Simulation summary

Compound & Case & Functional & r_Ti–Br (bond cleaved in the reaction) [Å] & Bond order (Mayer) of the Ti–Br bond broken on going from reactants to products & r_Al–C (bond cleaved in the reaction) [Å] & Bond order (Mayer) of the Al–C bond broken on going from reactants to products & Distance between the Ti and C atoms that become bonded in the reaction [Å] & Mayer bond order (MBO) of the Ti–C bond created during the reaction \\
\hline
intermediate formed when Ti(CH₃)Br₃ undergoes gas-phase ligand exchange with Al(CH₃)₃ to yield Ti(CH₃)₂Br₂ and Al(CH₃)₂Br & spin singlet, original and newly formed bonds coexisting & ωB97X-D3(BJ) & 2.70 & 0.55 & 2.02 & 0.74 & 2.44 & 0.49 \\